{"compound": "trigonal Al₆Cu₂CoPt", "space_group": "P3m1", "method": "mBEEF", "calculated band gap [eV]": 0.00}
{"compound": "trigonal V₂TiSrO₈", "space_group": "P3̄m1", "system": "biaxially strained by +3.6% in the (112̄0) plane, cell otherwise fixed", "method": "r²SCAN", "calculated band gap [eV]": 2.57}
{"compound": "tetragonal NiCu₃Ti₁₂", "space_group": "I4/mmm", "system": "-1% [110] uniaxial strain", "method": "HSE", "calculated band gap [eV]": 0.00}
{"compound": "LaGd2SnO", "space_group": "P4/mmm", "method": "HSE", "remark": "not the ground state", "calculated band gap [eV]": 0.00}
{"compound": "trigonal SnHf₄S₄Se₆", "space_group": "P3m1", "system": "+2% [11̄00] uniaxial strain", "method": "HSE", "calculated band gap [eV]": 1.00}
{"compound": "Si4CSn3", "space_group": "Pmm2", "method": "GGA-PBEsol", "calculated band gap [eV]": 0.00}
{"compound": "Mg3Nb6O11", "space_group": "P-3m1", "system": "+1.5% biaxial strain in the (10-10) plane", "method": "LC-ωPBE", "calculated band gap [eV]": 6.33}
{"compound": "monoclinic RuCo₄Pd₃", "space_group": "Cm", "method": "HSE", "calculated band gap [eV]": 0.00}
{"compound": "orthorhombic NiCoFeMn", "space_group": "Pmmm", "method": "MS2", "calculated band gap [eV]": 0.00}
{"compound": "Ba2ScBiO6", "space_group": "P4/mmm", "system": "P4/mmm order with 67% unlike pairs", "method": "HSE", "calculated band gap [eV]": 2.09}
{"compound": "X2-Sc₂SiO₅", "method": "GW (G0W0 from r²SCAN)", "calculated band gap [eV]": 7.22}
{"compound": "monoclinic LaTaO4", "space_group": "P21/c", "method": "M06-SX", "calculated band gap [eV]": 5.60}
{"compound": "rhombohedral SnGe₄S₃Te₂", "space_group": "R3m", "system": "under biaxial strain of +2.4% in the (0001) plane", "method": "HSE", "calculated band gap [eV]": 0.87}
{"compound": "WC-type TaN", "method": "r²SCAN", "calculated band gap [eV]": 0.00, "expt.": "TaN (ε, hexagonal B35): band gap 0 eV (a metal, no gap)"}
{"compound": "K2NiPbO4", "space_group": "P2/m", "system": "no spin", "method": "HSE", "calculated band gap [eV]": 0.54}
{"compound": "orthorhombic NiPt₂Ti₃Si₃", "space_group": "Imm2", "method": "HSE", "calculated band gap [eV]": 1.28}
{"compound": "tetragonal Zn₂Ir₂La", "space_group": "I4/mmm", "system": "strained +3.6% in shear between [100] and [001]", "method": "HSE", "calculated band gap [eV]": 0.00}
{"compound": "orthorhombic Ni₄Zr₂HfGe₄", "space_group": "Immm", "system": "uniaxial [100] strain of +1%, laterally clamped", "method": "PBEsol+DMFT", "calculated band gap [eV]": 0.00}
{"compound": "MoPt3", "space_group": "P63/mmc", "method": "HSE", "calculated band gap [eV]": 0.00}
{"compound": "AsAl3N3Sb", "space_group": "Cm", "method": "HISS", "calculated band gap [eV]": 0.00}
{"compound": "ε-TiO", "method": "r²SCAN+rVV10", "calculated band gap [eV]": 0.00}
{"compound": "monoclinic C₆H₁₀Se₆", "space_group": "C2", "system": "at p = 6 GPa", "method": "GW (G0W0 from HSE06)", "calculated band gap [eV]": 2.35}
{"compound": "orthorhombic AlCsSe₂", "space_group": "Immm", "system": "at p = 8 GPa", "method": "TPSSh", "calculated band gap [eV]": 2.99}
{"compound": "monoclinic Al₂Ca₂SiGeO₈F₂", "space_group": "C2", "method": "r²SCAN", "calculated band gap [eV]": 5.49}